First-principles data

gaseous Nb(SH)2, name: bis(sulfanyl)niobium by CCSD(T)//ωB97X-D3(BJ) (remark: not checked against measurements; a ground state's spin is unsure) → adiabatic electron affinity 1.45 eV, anion vertical detachment energy 1.84 eV
gaseous GeH3(OMe), name: methoxygermane by ωB97M-V//ωB97X-D3(BJ) (remark: not checked against measurements; the ion is at best metastable) → adiabatic electron affinity -0.67 eV, anion vertical detachment energy 1.12 eV
gaseous AlMe2Br, name: bromodimethylaluminium by ωB97M-V//ωB97X-D3(BJ) (remark: not checked against measurements) → adiabatic electron affinity 0.31 eV, anion vertical detachment energy 1.26 eV
gaseous B(allyl)Cl, name: (allyl)chloroboron by ωB97M-V//ωB97X-D3(BJ) (remark: not checked against measurements) → adiabatic electron affinity 1.56 eV
gaseous CH2tBu, name: neopentyl radical by r2SCAN-D4//ωB97X-D3(BJ) (remark: this method's mean absolute error is over its lab check's limit) → adiabatic electron affinity -0.05 eV
gaseous BCl2(OH), name: dichloro(hydroxy)borane by r2SCAN-D4//ωB97X-D3(BJ) (remark: not checked against measurements; the ion is at best metastable) → adiabatic electron affinity -0.10 eV, anion vertical detachment energy 1.30 eV
gaseous SO2Cl2, name: sulfuryl chloride by PBE0-D3(BJ)//ωB97X-D3(BJ) (remark: this method's mean absolute error is over its lab check's limit) → adiabatic electron affinity 2.80 eV
gaseous nBuSH, name: 1-butanethiol by r2SCAN-D4//ωB97X-D3(BJ) (remark: not checked against measurements; the ion is at best metastable) → adiabatic electron affinity (the anion is in loosely held pieces) -0.38 eV, anion vertical detachment energy (the anion is in loosely held pieces) 2.35 eV
gaseous AlCl, name: aluminium monochloride by ωB97M-V//ωB97X-D3(BJ) (remark: not checked against measurements; more diffuse functions might bind the anion more) → adiabatic electron affinity 0.01 eV, anion vertical detachment energy 0.07 eV
gaseous RuBr4, name: ruthenium tetrabromide by CCSD(T)//ωB97X-D3(BJ) (remark: not checked against measurements; a ground state's spin is unsure) → adiabatic electron affinity 3.96 eV, anion vertical detachment energy 4.43 eV
gaseous SeF4, name: selenium tetrafluoride by ωB97M-V//ωB97X-D3(BJ) → adiabatic electron affinity 2.27 eV
gaseous HfH(iPr)3, name: hydridotriisopropylhafnium by PBE0-D3(BJ)//ωB97X-D3(BJ) (remark: not checked against measurements; the ion is at best metastable) → adiabatic electron affinity -0.16 eV, anion vertical detachment energy 0.48 eV
gaseous As(iPr)Cl, name: chloro(isopropyl)arsenic by ωB97M-V//ωB97X-D3(BJ) (remark: not checked against measurements) → adiabatic electron affinity 1.34 eV
gaseous YCl(NCO), name: chloro(isocyanato)yttrium by ωB97M-V//ωB97X-D3(BJ) (remark: not checked against measurements) → adiabatic electron affinity 1.61 eV
gaseous Cr(acac)2, name: bis(acetylacetonato)chromium by ωB97M-V//ωB97X-D3(BJ) (remark: not checked against measurements; spin-contaminated) → adiabatic electron affinity 0.09 eV, anion vertical detachment energy 0.36 eV
gaseous MoCl(NMe2), name: chloro(dimethylamido)molybdenum by PBE0-D3(BJ)//ωB97X-D3(BJ) (remark: not checked against measurements; a ground state's spin is unsure) → adiabatic electron affinity 1.07 eV, anion vertical detachment energy 1.39 eV
gaseous Si(SiMe3)Cl3, name: trichloro(trimethylsilyl)silane by PBE0-D3(BJ)//ωB97X-D3(BJ) (remark: not checked against measurements) → adiabatic electron affinity 0.49 eV, anion vertical detachment energy 2.60 eV
gaseous Ta(NtBu)H2, name: (tert-butylimido)dihydridotantalum by CCSD(T)//ωB97X-D3(BJ) (remark: not checked against measurements; a ground state's spin is unsure) → adiabatic electron affinity 0.84 eV, anion vertical detachment energy 1.08 eV
gaseous ZnMe(SiH3), name: methyl(silyl)zinc by PBE0-D3(BJ)//ωB97X-D3(BJ) (remark: not checked against measurements; the ion is at best metastable) → adiabatic electron affinity 0.00 eV, anion vertical detachment energy 0.60 eV
gaseous SiF2(OPh), name: difluoro(phenoxo)silicon by ωB97M-V//ωB97X-D3(BJ) (remark: not checked against measurements) → adiabatic electron affinity 2.56 eV
gaseous SiCl(thf), name: chloro(tetrahydrofuran)silicon by ωB97M-V//ωB97X-D3(BJ) (remark: not checked against measurements) → adiabatic electron affinity (the anion is in loosely held pieces) 0.64 eV
gaseous Hf(OMe)4, name: tetramethoxohafnium by ωB97M-V//ωB97X-D3(BJ) (remark: not checked against measurements; the ion is at best metastable) → adiabatic electron affinity -0.78 eV, anion vertical detachment energy 1.05 eV
gaseous GaMe2(NHMe2), name: (dimethylamine)dimethylgallium by ωB97M-V//ωB97X-D3(BJ) (remark: not checked against measurements) → adiabatic electron affinity (the anion is in loosely held pieces) 0.59 eV
gaseous W(O)H2, name: dihydridooxotungsten by CCSD(T)//ωB97X-D3(BJ) (remark: not checked against measurements; a ground state's spin is unsure) → adiabatic electron affinity 1.39 eV, anion vertical detachment energy 1.39 eV
gaseous SiH2FCl, name: chlorofluorosilane by ωB97M-V//ωB97X-D3(BJ) (remark: the ion is at best metastable) → adiabatic electron affinity -0.21 eV
gaseous CF3SH, name: trifluoromethanethiol by B2GP-PLYP-D3(BJ)//ωB97X-D3(BJ) (remark: not checked against measurements) → adiabatic electron affinity (the anion is in loosely held pieces) 0.90 eV, anion vertical detachment energy (the anion is in loosely held pieces) 2.66 eV
gaseous C2H3Cl, name: chloroethylene by CCSD(T)//ωB97X-D3(BJ) (remark: not checked against measurements; the ion is at best metastable) → adiabatic electron affinity (the anion is in loosely held pieces) -0.11 eV
gaseous HfH(vinyl)2, name: hydridodivinylhafnium by ωB97M-V//ωB97X-D3(BJ) (remark: not checked against measurements) → adiabatic electron affinity (the anion is rearranged) 0.62 eV
gaseous CuCp(CNMe), name: (cyclopentadienyl)(methyl isocyanide)copper by B2GP-PLYP-D3(BJ)//ωB97X-D3(BJ) (remark: not checked against measurements; the ion is at best metastable; a dipole-bound anion wouldn't show in this basis) → adiabatic electron affinity -0.18 eV
gaseous Fe(C4H6)(CO), name: (butadiene)(carbonyl)iron by B2GP-PLYP-D3(BJ)//ωB97X-D3(BJ) (remark: not checked against measurements; the double hybrid and the other functionals disagree; spin-contaminated) → adiabatic electron affinity 0.13 eV
gaseous ZrCpMe, name: (cyclopentadienyl)(methyl)zirconium by CCSD(T)//ωB97X-D3(BJ) (remark: not checked against measurements; a ground state's spin is unsure) → adiabatic electron affinity 0.50 eV, anion vertical detachment energy 0.51 eV
gaseous Rh(cod), name: (1,5-cyclooctadiene)rhodium by PBE0-D3(BJ)//ωB97X-D3(BJ) (remark: not checked against measurements; a ground state's spin is unsure) → adiabatic electron affinity -0.02 eV, anion vertical detachment energy 0.26 eV